| Crystal | Symmetry | Case | Method | Remark | Result |
|---|---|---|---|---|---|
| K3Cl2I | P-3m1, No. 164 | - | r2SCAN+D3(BJ) | - | mean atomic volume 34.3 A^3/atom |
| (001) KInS surface | Cmcm, No. 63 | thickness t = 12.0 Å | DFT-LDA | doubtful: it includes the strain energy of another functional's geometry | surface energy γ 0.31 J m-2 |
| La3Bi2S | P-3m1, No. 164 | Se at the S position, 1 out of 4 | DFT-LDA | doubtful: it includes the strain energy of another functional's geometry | ΔE_sub 0.42 eV |
| MgCdZnO3 | P-4m2, No. 115 | - | DD-PBE0 | - | calculated maximum bandgap in the neighbourhood of the Fermi energy 2.857 eV; calculated energy gap between occupied and unoccupied states 2.857 eV |
| ThTl2Au2Te4 | C2/m | Pb substituting for Tl, 1 in 8 | r2SCAN meta-GGA | doubtful: it includes the strain energy of another functional's geometry | ΔE_sub 1.14 eV |
| Mn14FeCo | P4/mmm | neutral Mn vacancy (site 4 of 5), 32-atom cell, from the pure elements | PET-OMat-S (machine-learned potential) | doubtful: it relaxed to a cell whose proportions differ from the given one's by over 8% | defect formation enthalpy ΔH_f 2.53 eV |
| (100) Ga2BN3 surface | Imm2, No. 44 | thickness t = 8.8 Å | PET-OMat-S (machine-learned potential) | - | surface energy γ 1.29 J m-2 |
| CoPtIr2Ge2Si6 | Pm, No. 6 | - | SOGGA | - | density of electronic states g(E) within roughly 0.4 eV on either side of the Fermi level 0.286 states/eV per atom; mixing enthalpy with respect to R3m CoIrGeSi3 and R3m PtIrGeSi3 7.317 meV per atom |
| Mn5Te4 | I4/m, No. 87 | - | MACE-MPA-0 (machine-learned potential) | - | heat of formation -0.12 eV per atom |
| TaTi2WMo2 | P4/mmm | - | DFT (PBEsol) | - | K_0 209 GPa |
| Ca6LaTe8 | I4/mmm | - | DFT (PBEsol) | - | density of electronic states g(E) within roughly 0.4 eV on either side of the Fermi level 0.371 states/eV per atom |
| Zn3STeSe | Cc, No. 9 | - | PET-MAD-S 1.6 (machine-learned potential) | - | mean atomic volume 23.4 A^3/atom |